Computed values

With DFT-r2SCAN, we obtain for a neutral Zr vacancy (site 2 of 2) in Hf2Zr2MoC5 [R3m] (30-atom cell) a mean outward shift of the defect site's first shell of neighbours of 0.118 Å and a largest shift of a host atom of 0.154 Å.
Calculations on a neutral In vacancy in SrCaPd4In2 [P-6m2] (32-atom cell) with DFT-r2SCAN yield a mean outward shift of the defect site's first shell of neighbours of -0.044 Å and a largest shift of a host atom of 0.082 Å.
Calculations on a neutral missing As atom (v_As) (next to 4 As, 4 Nb and 1 Ti) in TiNbSi2As2 [#99] (24 atoms per supercell) with DFT-r2SCAN yield a mean outward shift of the defect site's first shell of neighbours of 0.004 Å and a largest shift of a host atom of 0.084 Å.
With DFT-r2SCAN, we obtain for a neutral Pt-on-Al antisite defect (Pt_Al) in Pt6PdAl [#123] (32 atoms per supercell) a mean outward shift of the defect site's first shell of neighbours of 0.036 Å and a largest shift of a host atom of 0.049 Å.
Calculations on a neutral missing C atom (v_C) in Sc4CuC2Sb [#187] (32 atoms per supercell) with DFT-r2SCAN yield a mean outward shift of the defect site's first shell of neighbours of 0.091 Å and a largest shift of a host atom of 0.429 Å.
With r2SCAN+D3(BJ), we obtain for a neutral Sb vacancy (site 2 of 4) in Sb8Te3 [C2/m] (33-atom cell) a mean outward shift of the defect site's first shell of neighbours of -0.015 Å and a largest shift of a host atom of 0.148 Å.
Calculations on a neutral missing O atom (v_O) (next to 1 Cu and 3 Ga) in CuGa5O8 [#216] (28 atoms per supercell) with DFT-r2SCAN yield a mean outward shift of the defect site's first shell of neighbours of -0.268 Å and a largest shift of a host atom of 0.738 Å.
Calculations on a neutral missing P atom (v_P) in SrPt3P [#6] (30 atoms per supercell) with DFT-r2SCAN yield a mean outward shift of the defect site's first shell of neighbours of -0.054 Å and a largest shift of a host atom of 0.092 Å.